With HSE06, we obtain for Pb3SeO4I2 (Amm2) a calculated direct gap Eg,dir of 2.596 eV and a hole effective mass (harmonic mean over directions) of 0.734 m₀.